Cu₂Pd₃Ti₂ (space group C2/m) was studied in DFT (r2SCAN), where its electric field gradient V_zz at Ti equals -1.22 ×10²¹ V/m², its η of the EFG at Ti equals 0.71, its size of the Ti NMR quadrupolar coupling C_Q equals 7.28 MHz, its highest nuclear quadrupole resonance frequency of titanium equals 1.48 MHz, its electric field gradient V_zz at Cu equals -2.00 ×10²¹ V/m² and its η of the EFG at Cu equals 0.78. CeIn₂Ru (space group Cmcm) was studied in DFT (r2SCAN), where its ε_1 at 633 nm equals 3.1 and its imaginary permittivity ε″ at 633 nm equals 23. Cd₂NaO₄Tl (space group I4/mmm) was studied in r²SCAN + SOC, where its electronic band gap at the r2SCAN+SOC level equals 0.14 eV. Hg2InSe (space group C2/m) was studied in r²SCAN+rVV10, where its E_f equals -0.26 eV/atom.